First-principles data

Within DFT-r2SCAN, TiTaNb2Ru4 [Amm2] is found to have a density of states N(E) averaged over approximately EF ± 0.2 eV of 0.872 states/eV per atom.

Within DFT-PBEsol, Ni4GeSi3 [#6] (+3% biaxial strain in the (001) plane, other dimensions held) is found to have a density of states N(E) averaged over approximately EF ± 0.2 eV of 0.287 states/eV per atom.

Within DFT-PBE, D023 hafnium trialuminide (at 2.5 GPa) is found to have a density of states N(E) averaged over approximately EF ± 0.2 eV of 0.284 states/eV per atom.

Within DFT-PBEsol, Zr3Ag3Hg2 [#25] (at 8 GPa) is found to have a density of states N(E) averaged over approximately EF ± 0.2 eV of 0.606 states/eV per atom.

CoAgCu2 [#123] (at 5 GPa) was studied in DFT (LDA), where its density of states N(E) averaged over approximately EF ± 0.2 eV equals 0.872 states/eV per atom, its spin polarisation of the electronic states near the Fermi level equals -68.78 % and its largest local magnetic moment (spin contribution) equals 1.367 Bohr magnetons.

GaBAsSb [#160] (on the lattice of InBAsSb) was studied in rev-vdW-DF2, where its density of states N(E) averaged over approximately EF ± 0.2 eV equals 0.435 states/eV per atom and its average vF equals 7.134 10⁵ m/s.

Si3C2 [#8] was studied in GFN1-xTB (tight binding), where its density of states N(E) averaged over approximately EF ± 0.2 eV equals 0.217 states/eV per atom.

Within DFT (LDA), BiTe [R-3m] is found to have a density of states N(E) averaged over approximately EF ± 0.2 eV of 0.600 states/eV per atom and an average vF of 12.06 10⁵ m/s.

Within optB88-vdW, AuAlSSe [R3m] is found to have a density of states N(E) averaged over approximately EF ± 0.2 eV of 0.128 states/eV per atom.

Within DFT-PBEsol, Hf2ZrMoN4 [#25] is found to have a density of states N(E) averaged over approximately EF ± 0.2 eV of 0.354 states/eV per atom.

Within DFT-r2SCAN, Re2AgGa [#123] is found to have a density of states N(E) averaged over approximately EF ± 0.2 eV of 0.848 states/eV per atom and an average vF of 4.562 10⁵ m/s.

AgCuAl3 [#10] was studied in DFT-PBEsol, where its density of states N(E) averaged over approximately EF ± 0.2 eV equals 0.275 states/eV per atom.

Within DFT-PBEsol, Ni2Cu5 [#12] (-1% biaxial strain in the (001) plane) is found to have a density of states N(E) averaged over approximately EF ± 0.2 eV of 0.589 states/eV per atom.

Within DFT-r2SCAN, NbNiAl2 [#119] (+3% shear strain between [110] and [001]) is found to have a density of states N(E) averaged over approximately EF ± 0.2 eV of 0.816 states/eV per atom, an average vF of 3.078 10⁵ m/s, an energy difference ΔE with respect to the unstrained lattice of 1.952 meV per atom and a shearing stress of 1.479 GPa.

Within DFT-PBEsol, CSi3 [R3m] is found to have a density of states N(E) averaged over approximately EF ± 0.2 eV of 0.222 states/eV per atom and an average vF of 7.904 10⁵ m/s.

Within DFT-r2SCAN, Pd4GeSi [#187] is found to have a density of states N(E) averaged over approximately EF ± 0.2 eV of 0.435 states/eV per atom.

Hf2Zr3SiCN3 [#44] was studied in DFT-PBE, where its density of states N(E) averaged over approximately EF ± 0.2 eV equals 0.309 states/eV per atom.

FeAu4 [#166] was studied in DFT (LDA), where its density of states N(E) averaged over approximately EF ± 0.2 eV equals 0.626 states/eV per atom, its spin polarisation of the electronic states near the Fermi level equals -51.94 % and its largest local magnetic moment (spin contribution) equals 2.877 Bohr magnetons.

Within PBE+SOC, a 2D form of NiSe (nickel selenide) is found to have a density of states N(E) averaged over approximately EF ± 0.2 eV of 1.290 states/eV per atom.

Within DFT-PBE, MnFeNi6 [P4/mmm] is found to have a density of states N(E) averaged over approximately EF ± 0.2 eV of 0.737 states/eV per atom, a spin polarisation of the electronic states near the Fermi level of -32.07 % and a largest local magnetic moment (spin contribution) of 3.192 Bohr magnetons.

NbWCo6 [P-6m2] (+2.4% biaxial strain in the (0001) plane) was studied in LDA (VWN), where its density of states N(E) averaged over approximately EF ± 0.2 eV equals 0.988 states/eV per atom.

Within DFT-PBE, CoAg [#221] is found to have a density of states N(E) averaged over approximately EF ± 0.2 eV of 1.220 states/eV per atom, a spin polarisation of the electronic states near the Fermi level of -75.79 % and a largest local magnetic moment (spin contribution) of 1.748 Bohr magnetons.

Within r2SCAN+rVV10, Ni3Cd3Te4 [#6] (-2.4% biaxial strain in the (010) plane, other dimensions held) is found to have a density of states N(E) averaged over approximately EF ± 0.2 eV of 0.436 states/eV per atom.

Within DFT-r2SCAN, TaRuRhAl [P4mm] is found to have a density of states N(E) averaged over approximately EF ± 0.2 eV of 0.545 states/eV per atom and an average vF of 4.431 10⁵ m/s.